Calculated properties

| crystal | system | functional | remark | Arrhenius activation energy for reaction from the adsorbed state (250 °C) [eV] | common logarithm of the forward reaction rate coefficient (per second, from the adsorbed state) at 250 °C | log10 of the reverse rate constant in s⁻¹ at 250 °C | decadic logarithm of the reaction probability per incident molecule at 250 °C |
|---|---|---|---|---|---|---|---|
| a-SiO2 with a surface OH coverage of 4.1 per nm² | reaction benzaldehyde → C7H6O* (in which the surface's O-Si bond parts), 1.45 nm² cell, gas at 10 Pa | transition-state theory on HSE06-D3(BJ)//r2SCAN+rVV10 | r2SCAN+rVV10 missed its lab check on sticking probabilities; one patch of a glass that a learned potential made; the slab has a lower form | 2.18 | -8.6 | -7.8 | -14.5 |